Simulation summary

monoclinic PdLa₄O₇ [C2/m] | r2SCAN with spin–orbit coupling (remark: The undoped crystal's own electrons and holes change the coefficient by 10 μV/K or more up to 10¹⁸ per cm³ at 600 K and up to 10²⁰ at 900 K, and the second set's often at heavier doping and lower temperature too. Those values, of which some even have their sign reversed, hang on the gap, and on giving electrons and holes the same relaxation time. r2SCAN usually makes a gap too narrow. HSE06 gives these bands a gap of 2.17 eV) | intrinsic carrier concentration at 600 K 3.4e+17 per cm³ | intrinsic carrier concentration at 900 K 5.7e+18 per cm³
EuGa2Si2O8 [P-3] | r²SCAN | √⟨u²⟩ per Cartesian component for Eu at 298 K 0.097 Å | √⟨u²⟩ per Cartesian component for Ga at 298 K 0.077 Å | √⟨u²⟩ per Cartesian component for Si at 298 K 0.075 Å | √⟨u²⟩ per Cartesian component for O at 298 K 0.104 Å
monoclinic FeCaBaN₂ [C2/m] | r²SCAN | phonon contribution to the Helmholtz free energy (T = 50 K) 50 meV atom⁻¹ | phonon contribution to the Helmholtz free energy (T = 100 K) 47 meV atom⁻¹ | phonon contribution to the Helmholtz free energy (T = 200 K) 33 meV atom⁻¹ | phonon contribution to the Helmholtz free energy (T = 298 K) 11 meV atom⁻¹ | phonon contribution to the Helmholtz free energy (T = 600 K) -98 meV atom⁻¹ | phonon contribution to the Helmholtz free energy (T = 1000 K) -300 meV atom⁻¹
GaSiAsSe [P3m1] | r²SCAN | n_o 3.010 | n_c 2.521
cubic Zn₄Se₃S [P4̄3m], p-type conduction | PBEsol on HSE06 bands with spin–orbit coupling | drift mobility at 300 K 65 cm2/V·s | μ_w (300 K) 72 cm2/V·s | diffusivity D (T = 300 K) 1.7 cm²/s | carrier momentum relaxation time τ_m at T = 300 K 26 fs | percentage of resistivity due to acoustic-phonon scattering, rounded to the nearest 5 percent 5 | conductivity effective mass m*_c at T = 300 K 0.70 m₀
Ba5SnTe6 [C2/m] | r2SCAN+rVV10 and r2SCAN | effective longitudinal optical phonon frequency 13 meV
tetragonal MgP₂ [P4₃2₁2] | r2SCAN with spin–orbit coupling | undoped conductivity σ divided by scattering time τ at 900 K 0.00041 ×10¹⁸ per Ω m s
half-Heusler BiPdSc [F4̄3m] | r²SCAN | √⟨u²⟩ per Cartesian component for Sc at 298 K 0.085 Å | √⟨u²⟩ per Cartesian component for Pd at 298 K 0.086 Å | √⟨u²⟩ per Cartesian component for Bi at 298 K 0.079 Å
monoclinic C₇H₇NO₆Zn [C2/c] | r2SCAN+rVV10 | phonon contribution to the Helmholtz free energy (T = 50 K) 186 meV atom⁻¹ | phonon contribution to the Helmholtz free energy (T = 100 K) 185 meV atom⁻¹ | phonon contribution to the Helmholtz free energy (T = 200 K) 179 meV atom⁻¹ | phonon contribution to the Helmholtz free energy (T = 298 K) 169 meV atom⁻¹ | phonon contribution to the Helmholtz free energy (T = 600 K) 116 meV atom⁻¹ | phonon contribution to the Helmholtz free energy (T = 1000 K) 7 meV atom⁻¹
Mg2SiSe4 [Pnma] | r²SCAN | effective longitudinal optical phonon frequency 37 meV
hcp Lu | r²SCAN | phonon cutoff frequency 115 cm⁻¹ | phonon band center 86 cm⁻¹ | Debye temperature Θ_D based on the mean phonon frequency ⟨ω⟩ 164 K | width of the largest phonon bandgap 0 cm⁻¹ | ZPE 15.9 meV atom⁻¹ | gravimetric heat capacity at constant volume (298 K) 0.140 J/(g K); vs experiment: Debye temperature 183.2 K (0 K, calorimetric)
monoclinic In₃BiS₄ [Cc] | r2SCAN+rVV10 (remark: without LO-TO splitting) | highest phonon wavenumber at q = 0 (without LO–TO splitting) 305 cm⁻¹
Ba2Sn [Pnma] | r²SCAN | √⟨u²⟩ per Cartesian component for Ba at 0 K 0.047 Å | √⟨u²⟩ per Cartesian component for Sn at 0 K 0.046 Å
tetragonal PtNd₂BaO₅ [P4/mbm], calculated at 600 K | r²SCAN | Λ_median of heat-carrying phonons 3.6 nm | median speed of heat-carrying phonons 2.3 km/s | τ_median of heat-conducting phonons 1.9 ps
BaSe3 [P-421m] | r2SCAN+rVV10 and r2SCAN | k²_max (thickness-shear mode) 1.2 % | maximum effective transverse piezoelectric coefficient e_31,f 0.26 C/m² | maximum harvesting FOM (e_31,f)²/(ε_0ε_r) 0.6 GPa
CsAgCl2 [Cmcm] | r2SCAN+rVV10 | gravimetric heat capacity at constant volume (298 K) 0.312 J/(g K)
tetragonal Rh₅Ta₄Sb₅ [I4̄], calculated at 600 K | r²SCAN | frequency ω at which the normalized cumulative κ_L reaches 50% 45 cm⁻¹ | frequency ω at which the normalized cumulative κ_L reaches 90% 107 cm⁻¹
C4H8Li2O8 [P-1], electrons | HSE06 with spin–orbit coupling | S at carrier concentration 1e+18 cm⁻³ and T = 900 K -741 μV/K | S at carrier concentration 1e+19 cm⁻³ and T = 900 K -542 μV/K | S at carrier concentration 1e+20 cm⁻³ and T = 900 K -343 μV/K | S at carrier concentration 1e+21 cm⁻³ and T = 900 K -138 μV/K
LaY2N3 [C2/m], holes | HSE06 with spin–orbit coupling | S at carrier concentration 1e+18 cm⁻³ and T = 600 K 692 μV/K | S at carrier concentration 1e+19 cm⁻³ and T = 600 K 495 μV/K | S at carrier concentration 1e+20 cm⁻³ and T = 600 K 306 μV/K | S at carrier concentration 1e+21 cm⁻³ and T = 600 K 145 μV/K
monoclinic RuCa₂SbO₆ [P2₁/c] | r²SCAN | phonon cutoff frequency 686 cm⁻¹ | highest longitudinal-optic mode frequency at the Brillouin zone centre 686 cm⁻¹ | phonon band center 344 cm⁻¹ | Debye temperature Θ_D based on the mean phonon frequency ⟨ω⟩ 659 K | width of the largest phonon bandgap 23 cm⁻¹ | ZPE 63.9 meV atom⁻¹
sodalite-type Al₆Ca₄O₁₃, Al 2p level, reference: aluminium, in space group 225 | r²SCAN | binding energy with respect to the top of the valence band 70.92 eV | BE shift -1.78 eV | core-level shift excluding final-state screening -4.54 eV | final-state part of the XPS binding energy shift 2.76 eV
rhombohedral CuSbS₃ [R3̄], electrons as charge carriers | r2SCAN with spin–orbit coupling (remark: The undoped crystal's own electrons and holes change the coefficient by 10 μV/K or more up to 10¹⁹ per cm³ at 600 K and up to 10²⁰ at 900 K, and the second set's often at heavier doping and lower temperature too. Those values hang on the gap, and on giving electrons and holes the same relaxation time. r2SCAN usually makes a gap too narrow. HSE06 gives these bands a gap of 0.86 eV) | S at carrier concentration 1e+18 cm⁻³ and T = 900 K -63 μV/K | S at carrier concentration 1e+19 cm⁻³ and T = 900 K -110 μV/K | S at carrier concentration 1e+20 cm⁻³ and T = 900 K -174 μV/K | S at carrier concentration 1e+21 cm⁻³ and T = 900 K -67 μV/K
monoclinic NH₄VO(PO₄)·H₂O [P2₁] | r2SCAN+U+rVV10 and HSE06 (remark: signs depend on the cell's orientation) | piezo constant e14 0.04 C/m² | piezo constant e16 0.29 C/m² | piezo constant e21 0.28 C/m² | piezo constant e22 0.22 C/m² | piezo constant e23 0.06 C/m² | piezo constant e25 -0.02 C/m²
tetragonal InLiO₂, p-type conduction | r2SCAN with spin–orbit coupling | S at carrier concentration 1e+18 cm⁻³ and T = 300 K 680 μV/K | S at carrier concentration 1e+19 cm⁻³ and T = 300 K 482 μV/K | S at carrier concentration 1e+20 cm⁻³ and T = 300 K 284 μV/K | S at carrier concentration 1e+21 cm⁻³ and T = 300 K 100 μV/K